{"formula": "monoclinic CrPS3", "sg": "C2/m", "xc": "r²SCAN+rVV10", "net magnetic moment μ [μB/atom]": 0.60}
{"formula": "rhombohedral Cd2Ga2O5", "sg": "R3m", "xc": "r²SCAN", "net magnetic moment μ [μB/atom]": 0.00}
{"formula": "monoclinic K3GaO3", "sg": "C2/m", "xc": "r²SCAN", "net magnetic moment μ [μB/atom]": 0.00}
{"formula": "α-Tb2S3", "xc": "HSE06+D3", "remark": "4f moments left out", "net magnetic moment μ [μB/atom]": 0.00}
{"formula": "olivine-type Fe2SiSe4", "xc": "r²SCAN", "net magnetic moment μ [μB/atom]": 0.00}
{"formula": "tetragonal GeSe2", "sg": "P4_2/nmc", "xc": "r²SCAN+rVV10", "net magnetic moment μ [μB/atom]": 0.00}
{"formula": "orthorhombic CaPdGe", "sg": "Pnma", "xc": "r²SCAN", "net magnetic moment μ [μB/atom]": 0.00}
{"formula": "tetragonal LaSiO", "sg": "P4/nmm", "xc": "r²SCAN", "net magnetic moment μ [μB/atom]": 0.00}